Calculated properties

GGA-PBEsol run on α-cristobalite SiO₂(101) surface with 4.9 single silanol groups per nm², band of the Si-O stretch of O bonded to Hf and Si (one mode per cell) at the reacting site after the step O-H* + Hf(MeCp)2Me(OMe) → O-Hf(MeCp)2(OMe)* + CH4, in-plane cell area of 1.6 nm² (remark: not checked against measurements; another conformer than in r2SCAN+rVV10; the product may have lower forms; rough, from few k-points) finished: in-plane infrared intensity Ix + Iy per cell = 55 km/mol